compound; space group; system; theory; remark; result
Sc3InN4; No. 139; -; r²SCAN; -; formation energy from the elements -1.6 eV atom⁻¹
Ta5Nb2Co6 (10-11); No. 166; thickness t = 8.4 Å; MACE-MPA-0 (machine-learned potential); -; surface formation energy 2.7 J/m^2
LaYO2Te; I4mm; -; HSE; -; calculated band gap Eg 2.3 eV
Y3Pd2Mg; No. 123; -; LAK; -; calculated band gap Eg 0.0 eV
LuAlLa6O2; No. 51; -; HSE; -; calculated band gap Eg 0.0 eV
pyrite-type palladium pernitride; No. 205; Cr_{Pd} defect, 1 out of 16; r²SCAN; doubtful: the moment doesn't fit the electron count, so bands are partly filled on this k-mesh; "net spin magnetisation per cell 3.407 Bohr magnetons; largest atomic spin magnetic moment 2.905 Bohr magnetons"
MnPd3Ga2; No. 123; -; PET-OMat-S (machine-learned potential); -; "elastic stiffness constant C44 43.00 GPa; Poisson's ratio (Voigt–Reuss–Hill average) 0.418"
HfZrTi2N4 (110); No. 99; thickness t = 4.4 Å; HSE; -; calculated band gap Eg 0.0 eV